DFT results

[PBEsol on r2SCAN+rVV10 geometries] perovskite CaTiO3 with 3 Zr for Ti in 8 formula units, one quasi-random cell, stress-free, space group P1, pseudocubic axes a ≤ b ≤ c (remark: not checked against measurements): mean Born dynamical charge of calcium in the a direction = 2.39 e, average Z*_bb(Ca) = 2.44 e, average Born effective charge of Ca along the c axis = 2.45 e, mean Born dynamical charge of zirconium in the a direction = 5.97 e, average Z*_bb(Zr) = 6.11 e, average Born effective charge of Zr along the c axis = 6.40 e